{"compound": "Ta2Nb5Co6 intermetallic", "space_group": "R-3m, no. 166", "system": "(10-11) face, thickness t = 12.6 Å", "method": "HSE06 hybrid DFT", "remark": "doubtful: it includes the strain energy of another functional's geometry", "surface energy [J/m²]": 3.07}
{"compound": "Mn2AgAl3 intermetallic", "space_group": "P4/mmm, no. 123", "system": "(110) face, thickness t = 7.8 Å", "method": "r2SCAN meta-GGA", "average nearest-neighbor distance ⟨d_NN⟩ [Å]": 2.673, "z_max − z_min of the slab's atomic positions [Å]": 6.282, "minimum interatomic distance [Å]": 2.622}
{"compound": "MgZnSe2 (magnesium zinc selenide)", "space_group": "Pna2_1, no. 33", "system": "(110) face, thickness t = 10.7 Å", "method": "HSE06 hybrid DFT", "ionization potential [eV]": 6.26}
{"compound": "ScAlN2", "space_group": "P3m1", "system": "(11-20) surface, 5.0 Å film", "method": "mBEEF", "electron affinity [eV]": 2.43}